The reaction Zr-O + CH3OH → Zr-OCH3 + H-O of one molecule with one Zr-O bond in amorphous ZrO2 (at one 2.02 Å bond picked for a low transition state, with the attacked Zr bonded to 6 O, and the leaving O to 3 Zr at angles of 130° and 132° to the bond) was studied in r2SCAN+rVV10 (remark: this method missed its lab check on reaction energies; a learned potential made the glass; other bonds change too; the search is unsure in glasses with a metal; the attacked bond doesn't fully break), where its free energy of reaction (each gas at 1 bar, 25 °C) equals 0.93 eV, its free energy of reaction (each gas at 1 bar, 400 °C) equals 1.69 eV and its free energy of reaction (each gas at 1 bar, 900 °C) equals 2.65 eV.
Within HSE06 on r2SCAN geometries, an O atom (bonded to 2 In and 2 Zn; 3.50 Å from the defect) at an O vacancy with one H 3.4 Å away (charge -1; as H on metal; the missing O was bonded to 2 In, 1 Ga and 1 Zn; the metals nearest to the vacant site are In at 1.5 Å, In at 1.8 Å, In at 2.6 Å, In at 2.8 Å and Ga at 3.4 Å) in amorphous mixed oxide of indium, gallium and zinc in the atomic proportions 2:3:1 (remark: such values missed their lab check; a learned potential made the glass; metals trap two of the electrons, and in HSE06 such forms are almost never as stable as charge +1; the sign means little, as η is near 1) is found to have a quadrupole coupling C_Q of ¹⁷O of 1.47 MHz.
Within HSE06-D3(BJ)//r2SCAN+rVV10 with a ωB97M-V cluster correction, the etch step (*Si)3CH + HCl(g) → (*Si)3CCl + H2(g) (HCl replacing H) on 4H-SiC(000-1), with one H on each top C atom (0.98 nm² cell) (remark: r2SCAN+rVV10 missed its lab check on barriers; on the hexagonally stacked one of this polytype's two terraces) is found to have an activation barrier (from the adsorbed state) of 4.02 eV, a transition-state energy (relative to the separated reactants) of 3.82 eV, a reverse barrier (from the adsorbed products) of 3.20 eV and an overall barrier (largest rise from any state to a later one, desorption included) of 4.02 eV.
An O atom (bonded to 3 In and 1 Zn; 2.96 Å from the defect) (the lower in coupling of 2 such) at an O vacancy with one H 3.8 Å away (charge -1; as H on metal; the missing O was bonded to 1 Ga and 2 Zn; the metals nearest to the vacant site are In at 1.6 Å, In at 1.8 Å, Zn at 1.9 Å, Zn at 3.5 Å and In at 3.6 Å) in amorphous mixed oxide of indium, gallium and zinc in the atomic proportions 5:1:3 was studied in HSE06 on r2SCAN geometries (remark: such values missed their lab check; a learned potential made the glass; it may ionize in a larger cell; metals trap two of the electrons, and in HSE06 such forms are almost never as stable as charge +1), where its quadrupole coupling C_Q of ¹⁷O equals 0.82 MHz.
a heterobilayer of HfSSe over SnS2, stacked AbC BaC, with atomic planes Se, Hf, S from the bottom up in the upper layer (stacking listed bottom to top, anions in uppercase, layers strained to a common in-plane lattice constant) was studied in LDA (remark: not checked against measurements), where its energy relative to AbC AcB stacking equals -13.64 meV per unit cell, its interlayer spacing between the facing atomic planes equals 2.841 Å, its electrostatic potential step (vacuum above minus below) equals -2.9 mV, its interlayer shear mode of rigid layers equals 19.2 cm-1 and its interlayer breathing mode of rigid layers equals 34.4 cm-1.
tetragonal titanium(IV) oxide (TiO2) (space group #141) (anatase, [010] shear on (001) under otherwise stress-free conditions) was studied in RPBE, where its true shear stress (at 1.4% shear strain) equals 0.68 GPa, its true shear stress (at 3.5% shear strain) equals 1.67 GPa, its true shear stress (at 7% shear strain) equals 3.12 GPa, its true shear stress (at 10.5% shear strain) equals 4.08 GPa, its true shear stress (at 14% shear strain) equals 4.60 GPa and its true shear stress (at 17.5% shear strain) equals 4.93 GPa.
Within r2SCAN+rVV10, one Ne atom in MgSiO3 in the amorphous state (at one cell's bottleneck, in a ring of 1 Mg, 4 Si and 5 O atoms, centred 1.77 Å from the nearest atom of the undisturbed glass, closest contact Ne to O 2.28 Å, at the transition state) (remark: a learned potential made the glass) is found to have a Bader charge of Ne of -0.06 e, a largest displacement of an atom of the glass of 0.55 Å and a strain energy of the glass of 0.63 eV.
Within rev-vdW-DF2, the reaction Si2H6* → 2 SiH3* on Ni/Si-terminated NiSi(111) precovered with 0.6 iPr-dad per nm² (1.54 nm² cell, iPr-dad: 1,4-diisopropyl-1,4-diazabutadiene) (remark: not checked against measurements; an adsorbed state may be short-lived) is found to have a reaction energy (each species adsorbed separately) of -1.45 eV.
monoclinic-phase HfO2 (P21/c) with 1.56% of anion sites occupied by Se (Hf32O63Se cell at its equilibrium lattice parameters) was studied in r2SCAN, where its mean static permittivity (at fixed strain) equals 18.6, its lowest principal static permittivity (at fixed strain) equals 15.3, its middle principal static permittivity (at fixed strain) equals 19.2 and its highest principal static permittivity (at fixed strain) equals 21.2.
the transition state for diffusion of N into the Nb(110) surface (1.6 N atoms/nm², between its most stable site up to 2.15 Å deep and that 2.15 to 4.3 Å deep) was studied in rev-vdW-DF2, where its vibrational frequency of N in the fixed host (lower of two modes across the path) equals 521 cm⁻¹ and its vibrational frequency of N in the fixed host (higher of two modes across the path) equals 545 cm⁻¹.
Within rev-vdW-DF2, dissociation of adsorbed RuF5 into RuF4* and F* on the Ru/Si-terminated (110) surface of CsCl-type RuSi at an extra Si precoverage of 14.4 nm⁻² (lateral cell area: 0.97 nm²) (remark: this method missed its lab check on clean surfaces' barriers; no saddle was found on the path; further bonds break past the saddle) is found to have an energy of the proposed path's top relative to the gas-phase reactant of -5.27 eV.
Within r2SCAN on HSE06 geometries, Al on Ge's site next to N on Ge's site in diamond-cubic Ge (space group Fd-3m) (at the measured lattice, charge -1, spin 1/2, about Cs symmetry, nucleus: Ge with 4 Ge at 2.44 to 2.45 Å, 2.45 Å from the atom with the most spin, mean of 2 alike) (remark: this charge is never the stable one) is found to have a net spin on the atom (in its Voronoi cell) of 0.042 electrons.
BH3 adsorbed on Ru(10-15) precovered with 1.8 acac per nm² (1.69 nm² cell, acac: acetylacetonate) was studied in r2SCAN+rVV10//rev-vdW-DF2 (remark: the same calculation in rev-vdW-DF2 missed its lab check on clean surfaces; the clean surface's cell may differ in width), where its change in adsorption energy from the clean surface (positive if weaker) equals -0.01 eV.
The point defect Li_{Al} in 2H-aluminium nitride (spin magnetic moments of 2 and 1 μB in charge states 0 and -1, respectively) was studied in DD-r2SCAN + one-dimensional multiphonon theory with HSE06 coupling (remark: from an extrapolated curve; such values missed their lab check badly, and real capture can be far faster), where its direct multiphonon capture cross-section at 300 K (hole capture at charge -1) equals 5.2e-16 cm².
The V_{O}–Nb_{Hf} pair in monoclinic hafnium(IV) oxide (space group #14) (charge -2, spin 1/2, on the O site with 4 Hf at a mean 2.20 Å, about C1 symmetry, nucleus: Hf with 6 O at 2.01 to 2.31 Å, 3.1 Å from the atom with the most spin) was studied in PBEsol on HSE06 geometries (remark: hardly checked against measurements for such a metal; the isotropic part lacks core polarization), where its isotropic ¹⁷⁷Hf hyperfine coupling a equals -13.1 MHz and its axial ¹⁷⁷Hf hyperfine coupling b (A∥ = a + 2b) equals 0.60 MHz.
Within HSE06 ΔSCF on r2SCAN geometries, N on P's site next to interstitial H in zinc-blende GaP (space group F-43m) (charge +1, atom: Ga with 1 N at 2.06 Å and 3 P at 2.35 to 2.40 Å, 2.1 Å from the defect) (remark: such values missed their lab check, which had only other elements; one k-point can split like atoms by about 0.3 eV) is found to have a core-level Ga 2p binding-energy shift (relative to the perfect crystal) of 0.56 eV.
Within ωB97M-V//ωB97X-D3(BJ), the gas-phase dissociative electron attachment e⁻ + Zr(OMe)4(OMe2) → Zr(OMe)4⁻ + Me2O (remark: not checked against measurements) is found to have a thermochemical threshold energy at 0 K of 1.00 eV.
the reaction Al(CH3CH(CH2)CH3)3* → Al(CH3CH(CH2)CH3)2* + CH3CH(CH2)CH3* on Al-terminated θ-CuAl2(001) precovered with 5.5 I per nm² (1.83 nm² cell) was studied in harmonic transition-state theory on optB88-vdW//rev-vdW-DF2 (remark: the same calculation in rev-vdW-DF2 missed its lab check on clean surfaces' barriers; the surface itself rearranges; the layer rearranges into a higher form than its reference, and a lower one may exist; the search may have missed a lower arrangement of the layer; only an estimate, as no saddle converged; may be too fast, as any rise to the separated fragments isn't counted), where its log10 of the reaction probability per collision from the gas (300 °C, if the layer doesn't block it) equals -5.9.
Within RPBE//rev-vdW-DF2, SiBr2I* dissociation to SiBrI* and Br* on C54-phase TiSi2(131) with mixed Si/Ti termination (indexed with a < b < c) (remark: not checked against measurements; a bond is so stretched that an adsorbate may be little more than its pieces) is found to have a reaction energy (each species adsorbed separately) of -1.20 eV.
polar orthorhombic Hf0.25Zr0.75O2 (space group 29) with cation-site Y at 6.25% and compensating O vacancies on 1.56% of the O sublattice (cell and ions relaxed to zero stress, single Zr23Hf7Y2O63 SQS cell, single-domain state, 1 along the long axis, 3 along P measured from the fluorite phase) was studied in r2SCAN+rVV10, where its clamped-ion piezoelectric constant e33 equals 0.60 C/m², its internal-strain part of the piezoelectric constant e33 equals -2.08 C/m² and its clamped-ion elastic constant C33 equals 422 GPa.
Within harmonic transition-state theory on RPBE//rev-vdW-DF2, the surface reaction AlH(CH3)2(ads) → Al(CH3)2(ads) + H(ads) on Al/Rh-terminated RhAl(110) initially covered with 5.9 Cl adatoms per nm² (lateral cell area: 1.01 nm²) (remark: a bond is so stretched that an adsorbate may be little more than its pieces; the layer rearranges into a higher form than its reference, and a lower one may exist; it may split as it lands) is found to have a log10 of the forward rate constant in s⁻¹ (200 °C) of 12.7, a log10 of the forward rate constant in s⁻¹ (300 °C) of 12.8 and a log10 of the forward rate constant in s⁻¹ (400 °C) of 12.8.
CdTe (F-43m) with Br replacing 6.25% of the Te atoms (9.0×10²⁰ cm⁻³) (ordered neutral dopants, r2SCAN+rVV10 lattice parameters of the pristine host, spin-orbit coupling neglected) was studied in HSE06 on r2SCAN geometries (remark: this method missed its lab check; the Fermi level is uncertain; the sampled k-points may miss some valleys), where its Fermi level above the valence band edge equals 2.611 eV and its rise of the absorption edge equals 1.206 eV.
The C_{N}–B_{Si} pair in orthorhombic disilicon dinitride oxide (Si2N2O) (space group #36) (charge -1, spin 1/2, about C1 symmetry, nucleus: N with 3 Si at 1.72 to 1.73 Å, 2.83 Å from the atom with the most spin) was studied in r2SCAN on HSE06 geometries (remark: in a test radical the isotropic part was over 25% off the all-electron value), where its isotropic ¹⁴N hyperfine coupling a equals 8.69 MHz and its axial ¹⁴N hyperfine coupling b (A∥ = a + 2b) equals 1.61 MHz.
Within HSE06-D3(BJ)//r2SCAN+rVV10, the reaction O-H* + SiH3Me → O-SiH2Me* + H2 (first ligand exchange) on α-cristobalite SiO2(101) surface with 4.9 single silanol groups/nm² (lateral cell size 1.63 nm²) is found to have a lowest unoccupied level of the slab (after the step, with any gaseous product gone, relative to vacuum) of -1.16 eV.
Within r2SCAN on r2SCAN+rVV10 geometries, one H2O molecule in SnO2 in the amorphous state (site of lowest insertion energy in one supercell, nearest atom of the unperturbed glass 2.27 Å from its center, tightest contact H–O 1.40 Å) (remark: not checked against measurements; a learned potential made the glass; for the intact gas, which may also react with the glass) is found to have a solution energy (from the free gas, negative if bound) of -0.42 eV.
Within r2SCAN, Hf_Si near the HfO2/Si(001) interface (0.4 Angstrom into the amorphous HfO2 layer from interface 2, the lower Si(001) surface facing HfO2, site bonded to 2 O + 2 Si) (remark: one site in one model; one charge is only metastable; the glass itself may hold the carrier; includes a wider rearrangement of the stack; the same calculation in HSE06 missed its lab check) is found to have a transition level above valence band of Si (0/-1) of 1.42 eV.
A Si atom (bonded to 1 H at 1.45 Å and 3 O at 1.62 to 1.65 Å; bonded to the added H; 1.9 Å into the amorphous SiO2 from the interface) at a regular Si-Si bond with added 2 H (charge 0; 1.2 Å into the amorphous SiO2 from the interface) in a stack of SiO2 on (001)-oriented Si was studied in PBEsol ΔSCF on HSE06 geometries (remark: atoms' shifts narrowly missed their lab check; one small model of the interface; the frozen core made Si's shifts 12% too large in test molecules; includes this model's interface dipole), where its core-level Si 2p binding-energy shift (relative to the mean line inside the Si without the defect) equals 2.94 eV, its initial-state part of the Si 2p shift (relative to the mean line inside the Si without the defect) equals 1.06 eV and its final-state (screening) part of the Si 2p shift (relative to the mean line inside the Si without the defect) equals 1.88 eV.
Within HSE06, substitutional N on an O site near the amorphous Al2O3/amorphous InGa3Zn2O8 interface (at a depth of 2.5 Å in amorphous InGa3Zn2O8 from interface 1, with 2 Ga and 2 Zn nearest neighbors) (remark: one site in one model; this method missed its lab check) is found to have an isotropic N-14 hyperfine coupling of the atom with the most spin (charge state +4) of 44.2 MHz.
Within r2SCAN on HSE06 geometries, the point defect Mo_{i} in wurtzite gallium mononitride (charge +3, spin 3/2, about Cs symmetry, nucleus: N with 3 Ga at 1.95 to 1.98 Å and 1 Mo at 2.04 Å, 2.04 Å from the atom with the most spin) is found to have a quadrupole coupling eQVzz/h of ¹⁴N of -1.18 MHz and a net spin on the atom (in its Voronoi cell) of 0.192 electrons.
Within r2SCAN+rVV10, a surface Ta atom (bonded to 5 N, and to N of the adsorbate; 0.3 Å below the adsorbate-free surface's top heavy atom) beside intact adsorbed NO on distorted, bare (100) slab of cubic TaN (at a coverage of 0.65/nm²) (remark: the thin slab distorts; the surface is metastable, as it has a lower form; a bond of the surface opens) is found to have a shortest bond length Ta-N of 2.22 Å, a longest bond length Ta-N of 2.47 Å and a bond length Ta-N (to the adsorbate) of 1.83 Å.
Within r2SCAN+rVV10, the reaction BH3(g) + Cl* → BH2* + HCl(g) (exchange with a surface group; the two bonds swap partners) at a surface Sn atom next to Ge on Ge(001)-2x1:Cl (lateral cell area of 2.56 nm²) is found to have a zero-point correction to the adsorption energy before reaction of 0.10 eV and a zero-point correction to the reaction energy (from the separated reactants to the separated products) of 0.01 eV.
Within DD-r2SCAN, the Y_{Al}–La_{Al} pair in α-aluminum(III) oxide (space group #167) (most stable geometry for each charge state) (remark: the supercell may bias an open shell's anisotropy; not checked against measurements) is found to have a lowest principal value of the elastic dipole (positive if it expands the crystal) (charge +1, Fermi level at the valence band top) of 37.7 eV, a middle principal value of the elastic dipole (positive if it expands the crystal) (charge +1, Fermi level at the valence band top) of 54.8 eV and a highest principal value of the elastic dipole (positive if it expands the crystal) (charge +1, Fermi level at the valence band top) of 62.7 eV.